Task: estimate the r2SCAN+D3(BJ) result for AlInSe2Te in #8 (biaxial ε∥ = -1.6%, (001) plane).
Answer: lattice parameter a 6.810 angstrom, lattice parameter b 3.797 angstrom, cell parameter along the c axis 9.834 angstrom, crystal density 5.582 g/cm3, average nearest-neighbor distance ⟨dNN⟩ 2.592 angstrom and minimum first-shell distance around Te 2.793 angstrom

Task: estimate the r2SCAN meta-GGA result for MgS4SeZn4 in #160 (biaxial ε∥ = +1%, (0001) plane).
Answer: lattice parameter a 3.924 angstrom, cell parameter along the c axis 47.44 angstrom, crystal density 3.883 g/cm3, average nearest-neighbor distance ⟨dNN⟩ 2.364 angstrom, minimum first-shell distance around Zn 2.336 angstrom and distance from zinc to the furthest atom in its first coordination sphere 2.452 angstrom